Simulation summary

Cl substituting for O (site 11 of 14) in La2Si2O7 [P1] (1 in 28) was studied in r²SCAN, where its total magnetic moment per cell equals 1 μ_B and its maximum local spin moment equals 0.189 μ_B.

Within HSE, Al₄P₂AsSb [P3m1, no. 156] is found to have a formation energy per atom of -0.53 eV per atom.